Computed values

lanthanum-doped HfO₂ in the polar Pca2_1 phase, La on 6.25% of cation sites with compensating V_O on 1.56% of O sites, (111) film, +1% biaxial strain, one Hf₃₀La₂O₆₃ SQS by r2SCAN+rVV10 => average polar distortion amplitude per anion, measured from the fluorite positions 0.268 Å